Computed values

HSE06 hybrid DFT run on tetragonal ZrSnO4 (space group I41md, tetragonal) finished: electron effective mass = 0.37 m_e
PET-MAD-S 1.6 (machine-learned potential) run on monoclinic La4GeBiTe2 (space group P2/m, monoclinic), Sb_Bi, substitution level 1/4 finished: substitution energy = -0.53 eV
HSE06 hybrid DFT run on tetragonal U2Ni2In (space group P4/mbm, tetragonal), Al_In, substitution level 1/6 finished: density of states within about 0.4 eV of the Fermi level = 0.501 states/eV per atom, net spin moment of the cell = 25.39 μB, largest spin moment on one atom = 1.897 μB
HSE06 hybrid DFT run on ScAu, (110)-oriented slab, ~14 Å thick, outermost Sc replaced by Ti finished: density of states within about 0.2 eV of the Fermi level = 0.457 states/eV per atom, spin polarisation near the Fermi level = 7.17 %, largest spin moment on one atom = 1.672 μB